Simulation summary

* Ga$_2$AlP$_2$As in P3m1: PBEsol formation energy -0.4 eV per atom
* ZrTaN$_2$ (11$\bar{2}$0) in P$\bar{6}$m2, t$_{film}$ = 7.7 Å: PBE surface energy 2.3 J/m²
* Ti2CN in R-3m, neutral N-on-C antisite, 32-atom cell: r2SCAN density of states within about 0.4 eV of the Fermi level 0.307 states/eV per atom
* TiAlO3 in R3c: PBEsol density of states within about 0.4 eV of the Fermi level 0.495 states/eV per atom, spin polarisation near the Fermi level 91.62 %, largest spin moment on one atom 0.679 μB
* Si$_3$GeO$_8$ in P1: PBEsol static dielectric constant 4
* Sr$_4$Zr$_3$SnO$_{12}$ in P4/m: PBE formation energy -3.0 eV per atom
* Nb$_3$W$_2$C$_2$N$_3$ in P3m1: SevenNet-l3i5 (machine-learned potential) formation energy -0.5 eV per atom
* Ga$_2$AlPAs$_2$ in I$\bar{4}$m2: r2SCAN hole mass (harmonic mean over directions) 0.208 m_e
* Mo2Te3S in Cm: rev-vdW-DF2 mean spacing of the layers 6.947 Å
* SrCaN (1 1 0) in P2/m, t$_{film}$ = 9.5 Å: PET-OMat-S (machine-learned potential) surface energy 0.4 J/m²
* In$_4$GaAlN$_6$ (0 1 0) in Cm, t$_{film}$ = 5.1 Å: PBE0@PBE electron affinity 4.0 eV
* Cs$_2$PdC$_2$ (11$\bar{2}$0) in P$\bar{3}$m1, t$_{film}$ = 8.6 Å: MACE-MPA-0 (machine-learned potential) surface energy 0.3 J/m²
* Hf$_2$Ti$_2$AuZn in Cm: PW91 computed band gap 0.0 eV
* TiRuNiAl (1 1 0) in P4mm, t$_{film}$ = 10.7 Å: PBEsol work function 4.6 eV
* SiGeC$_2$, 2D slab: PBEsol ionization potential 5.0 eV
* Cs2AgAuI3Cl3 in Fmm2: PBE (remark: doubtful) hole mass (harmonic mean over directions) 1.159 m_e
* TiCoCuAl (1 1 0) in Pmm2, t$_{film}$ = 4.4 Å: EAM (force field) surface energy 1.4 J/m²
* α-tin monoxide: PBE+D3(BJ) lattice constant a 3.837 Å, lattice constant c 4.741 Å [expt.: a = 3.802, c = 4.836 Å (tetragonal)]
* Sr2ZrTiO6 in I4/m, (100) surface, 8.4 Å film: PBE electron affinity 3.0 eV
* vacancy-ordered double perovskite cesium hexabromoplatinate (1 1 0) in Fm$\bar{3}$m, t$_{film}$ = 3.8 Å: PBEsol ionization potential 6.3 eV
* hP12-WB2 in P63/mmc, neutral W vacancy, 48-atom cell, B-rich: PBEsol formation energy 1.3 eV
* WSSe in P$\bar{3}$m1, 2D slab, 2-layer-thick film: MACE-MPA-0+D3(BJ) (machine-learned potential) cleavage energy 0.5 J/m²
* W$_2$TiVS$_5$Te$_3$ in Cm: r²SCAN+D3(BJ) formation energy -0.8 eV per atom
* molybdenum disulfide (MoS$_2$), 2D slab: LDA lattice constant a 3.116 Å, mean distance to the nearest neighbour 2.375 Å, height between the outermost atoms 3.103 Å, mean distance from S to its 3 nearest neighbours 2.376 Å